Calculated properties

Crystal  Case  Method  Remark  Result
N-vacancy defect near the interface between Al₂SiO₅ and GaN(0001)  1.5 Å deep in GaN from interface 1, the Ga-polar (0001) face of GaN in contact with Al₂SiO₅, 4-fold Ga coordinated  hybrid DFT (HSE06)  one site in one model  net spin moment (charge state -1) 0.00 μB; shortest distance across the vacancy, Ga-Ga (charge state -1) 2.59 Å
O-vacancy defect near the interface between HfO₂ and GaN(0001)  GaN(000-1)/a-HfO₂, N face, interface 2, 2.1 Å into a-HfO₂, site coordinated by 3 Hf  hybrid DFT (HSE06)  one site in one model  net spin moment (charge state +1) 1 μB; shortest distance across the vacancy, Hf-Hf (charge state +1) 3.35 Å; largest Hirshfeld spin of one atom, on Hf (charge state +1) 0.32 μB
interstitial atom of Si sitting inside the free-standing WSi₂N₄ monolayer  -  hybrid DFT (HSE06)  the same atoms are lower as another defect; such sites, shapes and spins missed their lab check  net spin moment (charge +2) 0.0 μB; net spin moment (charge +1) 1 μB; net spin moment (charge 0) 2 μB; net spin moment (charge -1) 1 μB
an adatom of Ni on the Se face on free-standing monolayer WSSe (Janus 2H)  -  hybrid DFT (HSE06)  such sites, shapes and spins missed their lab check  net spin moment (charge +1) 1 μB; distance from the Ni atom to its nearest neighbour, Se (charge +1) 2.34 Å; height of the Ni atom above the sheet's outer atomic plane (charge +1) 1.30 Å; Bader charge of the Ni atom (charge +1) 0.53 e; net spin moment (charge 0) 0.0 μB; distance from the Ni atom to its nearest neighbour, Se (charge 0) 2.20 Å